Calculated properties

a-InGaZnO₄ (cooling rate 270 K/ps), O atom (neighbours Ga at 1.96 Å (which has 5 O), In at 2.08 Å (4 O), Zn at 2.24 Å (5 O), In at 2.26 Å (6 O); 3.51 Å from the defect) at an O vacancy (charge +1; the missing O was bonded to 2 In and 1 Ga; nearest metals In at 2.0 Å, In at 2.1 Å, Ga at 2.3 Å, Ga at 3.5 Å and In at 3.8 Å) by HSE06 on r2SCAN geometries (remark: not checked against measurements; a learned potential made the glass; this form is never the stable one in HSE06) -> Fermi contact coupling A_iso of ¹⁷O -51.9 MHz, principal ¹⁷O hyperfine coupling constant of smallest magnitude -35.2 MHz, principal value of A(¹⁷O) with the second-largest magnitude -35.4 MHz, principal ¹⁷O HFCC (largest in magnitude) -85.0 MHz
non-crystalline In–Ga–Zn oxide with [In]:[Ga]:[Zn] = 3:2:1, O atom (neighbours Ga at 1.85 Å (which has 3 O), In at 2.10 Å (5 O), In at 2.14 Å (5 O); 2.1 Å from the defect) at an O vacancy (charge +1; the missing O was bonded to 3 In and 1 Ga; nearest metals Ga at 1.5 Å, In at 1.9 Å, In at 2.3 Å, In at 2.9 Å and Ga at 3.7 Å) by r²SCAN (remark: not checked against measurements; a learned potential made the glass; this form is never the stable one in HSE06) -> Fermi contact coupling A_iso of ¹⁷O -51.2 MHz, principal ¹⁷O hyperfine coupling constant of smallest magnitude -40.6 MHz, principal value of A(¹⁷O) with the second-largest magnitude -41.0 MHz, principal ¹⁷O HFCC (largest in magnitude) -72.1 MHz
amorphous indium zinc oxide with an atomic In:Zn ratio of 1:1, O atom (neighbours Zn at 1.99 Å (which has 4 O), Zn at 2.01 Å (4 O), Zn at 2.02 Å (3 O), In at 2.16 Å (6 O); 2.89 Å from the defect) at an O vacancy (charge +1; the missing O was bonded to 1 In and 2 Zn; nearest metals Zn at 1.7 Å, Zn at 1.9 Å, In at 2.4 Å, In at 3.4 Å and Zn at 3.6 Å) by HSE06 on r2SCAN geometries (remark: not checked against measurements; a learned potential made the glass; it may ionize in a larger cell; this form is never the stable one in HSE06) -> Fermi contact coupling A_iso of ¹⁷O -31.8 MHz, principal ¹⁷O hyperfine coupling constant of smallest magnitude -25.9 MHz, principal value of A(¹⁷O) with the second-largest magnitude -26.1 MHz, principal ¹⁷O HFCC (largest in magnitude) -43.3 MHz
non-crystalline In–Ga–Zn oxide with [In]:[Ga]:[Zn] = 1:4:1, O atom (neighbours Ga at 1.82 Å (which has 3 O), Ga at 1.99 Å (5 O), In at 2.18 Å (5 O); 5.64 Å from the defect) at an O vacancy holding one H (charge 0; as H on metal; the missing O was bonded to 1 In, 1 Ga and 2 Zn; nearest metals Zn at 1.7 Å, Zn at 1.9 Å, Ga at 2.2 Å, In at 2.4 Å and Ga at 3.5 Å) by HSE06 on r2SCAN geometries (remark: not checked against measurements; a learned potential made the glass; this form is never the stable one in HSE06) -> Fermi contact coupling A_iso of ¹⁷O -45.9 MHz, principal ¹⁷O hyperfine coupling constant of smallest magnitude -28.6 MHz, principal value of A(¹⁷O) with the second-largest magnitude -29.0 MHz, principal ¹⁷O HFCC (largest in magnitude) -80.1 MHz
non-crystalline In–Ga–Zn oxide with [In]:[Ga]:[Zn] = 2:1:3, O atom (neighbours Ga at 1.83 Å (which has 4 O), Zn at 1.95 Å (4 O), In at 2.10 Å (6 O); H at 2.20 Å; 2.2 Å from the defect) at interstitial H (charge 0; as H on metal; nearest metals Zn at 1.8 Å, Zn at 1.9 Å, Zn at 2.6 Å, Ga at 2.6 Å and Zn at 3.0 Å) by r²SCAN (remark: a learned potential made the glass; the structure isn't a minimum in HSE06; this form is never the stable one in HSE06) -> Fermi contact coupling A_iso of ¹⁷O -24.8 MHz, principal ¹⁷O hyperfine coupling constant of smallest magnitude -6.9 MHz, principal value of A(¹⁷O) with the second-largest magnitude -7.0 MHz, principal ¹⁷O HFCC (largest in magnitude) -60.5 MHz
amorphous indium gallium oxide with an atomic In:Ga ratio of 1:5, O atom (neighbours Ga at 1.88 Å (which has 4 O), Ga at 1.90 Å (4 O), Ga at 2.01 Å (4 O); 2.87 Å from the defect) at an O vacancy (charge +1; the missing O was bonded to 3 Ga; nearest metals Ga at 1.7 Å, Ga at 1.9 Å, Ga at 2.2 Å, Ga at 3.4 Å and Ga at 3.5 Å) by HSE06 on r2SCAN geometries (remark: not checked against measurements; a learned potential made the glass; this form is never the stable one in HSE06) -> Fermi contact coupling A_iso of ¹⁷O -94.0 MHz, principal ¹⁷O hyperfine coupling constant of smallest magnitude -79.0 MHz, principal value of A(¹⁷O) with the second-largest magnitude -79.0 MHz, principal ¹⁷O HFCC (largest in magnitude) -124 MHz
amorphous In-Ga-Zn oxide (In:Ga:Zn = 1:3:2), O atom (neighbours Ga at 1.83 Å (which has 4 O), Ga at 1.88 Å (3 O), Ga at 1.90 Å (4 O); 3.08 Å from the defect) at an O vacancy holding one H (charge 0; as H on metal; the missing O was bonded to 3 Ga; nearest metals Ga at 1.9 Å, Ga at 1.9 Å, Ga at 2.0 Å, Ga at 3.3 Å and Ga at 3.3 Å) by HSE06 on r2SCAN geometries (remark: not checked against measurements; a learned potential made the glass; it may ionize in a larger cell; this form is never the stable one in HSE06) -> Fermi contact coupling A_iso of ¹⁷O -85.0 MHz, principal ¹⁷O hyperfine coupling constant of smallest magnitude -76.0 MHz, principal value of A(¹⁷O) with the second-largest magnitude -77.0 MHz, principal ¹⁷O HFCC (largest in magnitude) -102 MHz
amorphous In-Ga oxide (In:Ga = 1:1), O atom (neighbours Ga at 1.80 Å (which has 5 O), Ga at 1.86 Å (4 O), In at 2.07 Å (4 O); 3.74 Å from the defect) at an O vacancy holding one H (charge 0; as H on metal; the missing O was bonded to 3 In; nearest metals In at 1.9 Å, In at 2.1 Å, Ga at 3.2 Å, In at 3.3 Å and In at 3.5 Å) by LAK on r2SCAN geometries (remark: not checked against measurements; a learned potential made the glass; it may ionize in a larger cell; this form is never the stable one in HSE06) -> Fermi contact coupling A_iso of ¹⁷O -57.9 MHz, principal ¹⁷O hyperfine coupling constant of smallest magnitude -47.3 MHz, principal value of A(¹⁷O) with the second-largest magnitude -47.9 MHz, principal ¹⁷O HFCC (largest in magnitude) -78.5 MHz
non-crystalline In–Ga–Zn oxide with [In]:[Ga]:[Zn] = 3:1:1, O atom (neighbours Ga at 1.87 Å (which has 3 O), In at 2.07 Å (4 O), In at 2.17 Å (5 O); 2.15 Å from the defect) at an O vacancy (charge +1; the missing O was bonded to 2 In and 1 Ga; nearest metals Ga at 1.9 Å, In at 2.2 Å, In at 2.6 Å, In at 3.5 Å and In at 3.7 Å) by LAK on r2SCAN geometries (remark: not checked against measurements; a learned potential made the glass; it may ionize in a larger cell; this form is never the stable one in HSE06) -> Fermi contact coupling A_iso of ¹⁷O -112 MHz, principal ¹⁷O hyperfine coupling constant of smallest magnitude -105 MHz, principal value of A(¹⁷O) with the second-largest magnitude -105 MHz, principal ¹⁷O HFCC (largest in magnitude) -125 MHz
amorphous Ga-Zn oxide (Ga:Zn = 2:1), O atom (neighbours Ga at 1.85 Å (which has 4 O), Ga at 1.89 Å (4 O), Ga at 1.89 Å (3 O); 3.06 Å from the defect) at an O vacancy holding one H (charge 0; as H on metal; the missing O was bonded to 3 Ga; nearest metals Ga at 1.6 Å, Ga at 2.1 Å, Ga at 2.1 Å, Zn at 3.4 Å and Ga at 3.5 Å) by r²SCAN (remark: not checked against measurements; a learned potential made the glass; this form is never the stable one in HSE06) -> Fermi contact coupling A_iso of ¹⁷O -72.5 MHz, principal ¹⁷O hyperfine coupling constant of smallest magnitude -63.8 MHz, principal value of A(¹⁷O) with the second-largest magnitude -64.0 MHz, principal ¹⁷O HFCC (largest in magnitude) -89.7 MHz
non-crystalline In–Ga–Zn oxide with [In]:[Ga]:[Zn] = 3:1:2, O atom (neighbours Ga at 1.90 Å (which has 4 O), Zn at 2.04 Å (3 O), In at 2.17 Å (6 O), In at 2.49 Å (6 O); 3.14 Å from the defect) at an O vacancy (charge +1; the missing O was bonded to 1 In, 1 Ga and 2 Zn; nearest metals Zn at 2.1 Å, Zn at 2.1 Å, In at 2.5 Å, Ga at 2.9 Å and Ga at 3.2 Å) by r²SCAN (remark: not checked against measurements; a learned potential made the glass; it may ionize in a larger cell; this form is never the stable one in HSE06) -> Fermi contact coupling A_iso of ¹⁷O -60.3 MHz, principal ¹⁷O hyperfine coupling constant of smallest magnitude -54.5 MHz, principal value of A(¹⁷O) with the second-largest magnitude -54.6 MHz, principal ¹⁷O HFCC (largest in magnitude) -71.6 MHz
non-crystalline In–Ga–Zn oxide with [In]:[Ga]:[Zn] = 1:1:2, O atom (neighbours Zn at 1.96 Å (which has 4 O), Zn at 1.97 Å (4 O), Zn at 2.00 Å (5 O), Zn at 2.03 Å (5 O); 2.54 Å from the defect) at interstitial H (charge 0; as H on metal; nearest metals Zn at 1.8 Å, Zn at 2.4 Å, Zn at 2.4 Å, Zn at 2.7 Å and Zn at 3.1 Å) by HSE06 on r2SCAN geometries (remark: a learned potential made the glass; this form is never the stable one in HSE06) -> Fermi contact coupling A_iso of ¹⁷O -30.2 MHz, principal ¹⁷O hyperfine coupling constant of smallest magnitude -16.7 MHz, principal value of A(¹⁷O) with the second-largest magnitude -16.9 MHz, principal ¹⁷O HFCC (largest in magnitude) -56.9 MHz
amorphous gallium zinc oxide with an atomic Ga:Zn ratio of 5:1, O atom (neighbours Ga at 1.83 Å (which has 4 O), Ga at 1.89 Å (3 O), Ga at 1.94 Å (5 O); 2.97 Å from the defect) at an O vacancy (charge +1; the missing O was bonded to 3 Ga; nearest metals Ga at 1.8 Å, Ga at 1.9 Å, Ga at 2.5 Å, Zn at 3.1 Å and Ga at 3.4 Å) by r²SCAN (remark: not checked against measurements; a learned potential made the glass; this form is never the stable one in HSE06) -> Fermi contact coupling A_iso of ¹⁷O -68.0 MHz, principal ¹⁷O hyperfine coupling constant of smallest magnitude -57.6 MHz, principal value of A(¹⁷O) with the second-largest magnitude -58.2 MHz, principal ¹⁷O HFCC (largest in magnitude) -88.2 MHz
glassy Ga₂O₃, O atom (neighbours Ga at 1.83 Å (which has 4 O), Ga at 1.92 Å (3 O), Ga at 2.04 Å (5 O), Ga at 2.29 Å (6 O); 2.67 Å from the defect) at an O vacancy (charge +1; the missing O was bonded to 3 Ga; nearest metals Ga at 1.9 Å, Ga at 2.4 Å, Ga at 3.0 Å, Ga at 3.2 Å and Ga at 3.7 Å) by r²SCAN (remark: not checked against measurements; a learned potential made the glass; this form is never the stable one in HSE06) -> Fermi contact coupling A_iso of ¹⁷O -72.8 MHz, principal ¹⁷O hyperfine coupling constant of smallest magnitude -59.7 MHz, principal value of A(¹⁷O) with the second-largest magnitude -59.9 MHz, principal ¹⁷O HFCC (largest in magnitude) -98.9 MHz
amorphous Ga-Zn oxide (Ga:Zn = 1:1), O atom (neighbours Ga at 1.90 Å (which has 3 O), Zn at 1.98 Å (4 O), Zn at 2.08 Å (4 O), Zn at 2.09 Å (4 O); 3.1 Å from the defect) at an O vacancy (charge +1; the missing O was bonded to 2 Ga and 2 Zn; nearest metals Ga at 1.8 Å, Ga at 1.8 Å, Zn at 2.3 Å, Zn at 2.4 Å and Zn at 3.5 Å) by r²SCAN (remark: not checked against measurements; a learned potential made the glass; this form is never the stable one in HSE06) -> Fermi contact coupling A_iso of ¹⁷O -59.5 MHz, principal ¹⁷O hyperfine coupling constant of smallest magnitude -49.4 MHz, principal value of A(¹⁷O) with the second-largest magnitude -49.7 MHz, principal ¹⁷O HFCC (largest in magnitude) -79.3 MHz
amorphous gallium zinc oxide with an atomic Ga:Zn ratio of 1:2, O atom (neighbours Ga at 1.87 Å (which has 4 O), Ga at 1.89 Å (4 O), Zn at 2.01 Å (3 O); 2.61 Å from the defect) at an O vacancy (charge +1; the missing O was bonded to 4 Zn; nearest metals Zn at 1.8 Å, Zn at 2.4 Å, Zn at 2.5 Å, Zn at 2.5 Å and Ga at 3.2 Å) by r²SCAN (remark: not checked against measurements; a learned potential made the glass; this form is never the stable one in HSE06) -> Fermi contact coupling A_iso of ¹⁷O -79.2 MHz, principal ¹⁷O hyperfine coupling constant of smallest magnitude -71.9 MHz, principal value of A(¹⁷O) with the second-largest magnitude -72.0 MHz, principal ¹⁷O HFCC (largest in magnitude) -93.8 MHz
non-crystalline In–Ga–Zn oxide with [In]:[Ga]:[Zn] = 4:1:1, O atom (neighbours In at 2.07 Å (which has 6 O), In at 2.16 Å (4 O), In at 2.28 Å (6 O), In at 2.51 Å (6 O); 3.25 Å from the defect) at an O vacancy (charge +1; the missing O was bonded to 2 In and 1 Ga; nearest metals In at 1.9 Å, In at 2.0 Å, Ga at 2.8 Å, In at 3.2 Å and In at 4.0 Å) by HSE06 on r2SCAN geometries (remark: not checked against measurements; a learned potential made the glass; it may ionize in a larger cell; this form is never the stable one in HSE06) -> Fermi contact coupling A_iso of ¹⁷O -37.5 MHz, principal ¹⁷O hyperfine coupling constant of smallest magnitude -29.9 MHz, principal value of A(¹⁷O) with the second-largest magnitude -30.0 MHz, principal ¹⁷O HFCC (largest in magnitude) -52.6 MHz
amorphous indium zinc oxide with an atomic In:Zn ratio of 1:3, O atom (neighbours Zn at 1.94 Å (which has 4 O), Zn at 2.05 Å (4 O), Zn at 2.07 Å (4 O), In at 2.30 Å (5 O); 2.68 Å from the defect) at an O vacancy (charge +1; the missing O was bonded to 2 In and 2 Zn; nearest metals Zn at 1.8 Å, Zn at 2.3 Å, In at 2.4 Å, In at 2.6 Å and Zn at 2.8 Å) by LAK on r2SCAN geometries (remark: not checked against measurements; a learned potential made the glass; it may ionize in a larger cell; this form is never the stable one in HSE06) -> Fermi contact coupling A_iso of ¹⁷O -73.3 MHz, principal ¹⁷O hyperfine coupling constant of smallest magnitude -67.3 MHz, principal value of A(¹⁷O) with the second-largest magnitude -67.6 MHz, principal ¹⁷O HFCC (largest in magnitude) -85.0 MHz
non-crystalline In–Ga–Zn oxide with [In]:[Ga]:[Zn] = 2:1:2, O atom (neighbours Zn at 1.88 Å (which has 3 O), In at 2.06 Å (4 O), In at 2.13 Å (6 O); 2.95 Å from the defect) at an O vacancy (charge +1; the missing O was bonded to 1 In, 1 Ga and 1 Zn; nearest metals Zn at 1.8 Å, In at 1.9 Å, Ga at 2.4 Å, Zn at 3.0 Å and In at 3.3 Å) by HSE06 on r2SCAN geometries (remark: not checked against measurements; a learned potential made the glass; this form is never the stable one in HSE06) -> Fermi contact coupling A_iso of ¹⁷O -68.0 MHz, principal ¹⁷O hyperfine coupling constant of smallest magnitude -49.0 MHz, principal value of A(¹⁷O) with the second-largest magnitude -49.0 MHz, principal ¹⁷O HFCC (largest in magnitude) -105 MHz
non-crystalline In–Ga–Zn oxide with [In]:[Ga]:[Zn] = 2:1:1, O atom (neighbours Zn at 1.96 Å (which has 5 O), Zn at 1.96 Å (4 O), In at 2.18 Å (6 O), In at 2.33 Å (5 O); 2.32 Å from the defect) at interstitial H (charge 0; as H on metal; nearest metals Zn at 1.7 Å, In at 2.1 Å, Zn at 2.6 Å, In at 2.8 Å and In at 3.0 Å) by r²SCAN (remark: a learned potential made the glass; the structure isn't a minimum in HSE06; this form is never the stable one in HSE06) -> Fermi contact coupling A_iso of ¹⁷O -29.1 MHz, principal ¹⁷O hyperfine coupling constant of smallest magnitude -4.0 MHz, principal value of A(¹⁷O) with the second-largest magnitude -4.1 MHz, principal ¹⁷O HFCC (largest in magnitude) -79.2 MHz
non-crystalline In–Ga–Zn oxide with [In]:[Ga]:[Zn] = 1:2:1, O atom (neighbours Ga at 1.82 Å (which has 4 O), Zn at 1.99 Å (4 O), In at 2.16 Å (4 O); 3.06 Å from the defect) at an O vacancy (charge +1; the missing O was bonded to 1 In and 2 Ga; nearest metals Ga at 1.7 Å, In at 1.8 Å, Ga at 2.8 Å, Zn at 3.3 Å and Ga at 3.4 Å) by r²SCAN (remark: not checked against measurements; a learned potential made the glass; this form is never the stable one in HSE06) -> Fermi contact coupling A_iso of ¹⁷O -44.7 MHz, principal ¹⁷O hyperfine coupling constant of smallest magnitude -29.8 MHz, principal value of A(¹⁷O) with the second-largest magnitude -30.2 MHz, principal ¹⁷O HFCC (largest in magnitude) -74.2 MHz
amorphous indium gallium oxide with an atomic In:Ga ratio of 2:1, O atom (neighbours Ga at 1.86 Å (which has 3 O), In at 2.10 Å (5 O), In at 2.16 Å (5 O); 3.18 Å from the defect) at an O vacancy holding one H (charge 0; as H on metal; the missing O was bonded to 2 In and 1 Ga; nearest metals In at 1.9 Å, In at 2.0 Å, Ga at 2.7 Å, In at 3.4 Å and In at 3.6 Å) by LAK on r2SCAN geometries (remark: not checked against measurements; a learned potential made the glass; it may ionize in a larger cell; this form is never the stable one in HSE06) -> Fermi contact coupling A_iso of ¹⁷O -41.7 MHz, principal ¹⁷O hyperfine coupling constant of smallest magnitude -28.7 MHz, principal value of A(¹⁷O) with the second-largest magnitude -29.1 MHz, principal ¹⁷O HFCC (largest in magnitude) -67.3 MHz
glassy In₂O₃, O atom (neighbours In at 2.15 Å (which has 6 O), In at 2.18 Å (5 O), In at 2.23 Å (4 O), In at 2.43 Å (5 O); 2.9 Å from the defect) at an O vacancy (charge +1; the missing O was bonded to 3 In; nearest metals In at 1.9 Å, In at 2.0 Å, In at 2.9 Å, In at 3.6 Å and In at 3.7 Å) by LAK on r2SCAN geometries (remark: not checked against measurements; a learned potential made the glass; it may ionize in a larger cell; this form is never the stable one in HSE06) -> Fermi contact coupling A_iso of ¹⁷O -47.5 MHz, principal ¹⁷O hyperfine coupling constant of smallest magnitude -39.0 MHz, principal value of A(¹⁷O) with the second-largest magnitude -39.2 MHz, principal ¹⁷O HFCC (largest in magnitude) -64.4 MHz